TASK predicts that Hf3Sr4O10 in I4/mmm, tetragonal (at 15 GPa) has a hole conductivity effective mass (directional harmonic mean) of 1.365 mₑ.